Computed values

r2SCAN meta-GGA predicts that a (20-1) slab of monoclinic Ba-Mg compound Ba4Mg [C2/m] (remark: on the first side of (20−1), next to Ba) has a kinetic barrier to dissociative adsorption of NH3 gas with the r2SCAN meta-GGA of 0.33 eV, an activation barrier E_a for NH3(ads) dissociation calculated with the r2SCAN functional of 0.91 eV and an E_TS(NH3 dissociation, r²SCAN) of 0.33 eV.
r2SCAN meta-GGA gives a (211) slab of tetragonal cerium indium germanide (Ce3In4Ge) [I4/mcm] (remark: on (211), with the saddle 0.20 eV below the gas) a kinetic barrier to dissociative adsorption of NH3 gas with the r2SCAN meta-GGA of 0.00 eV.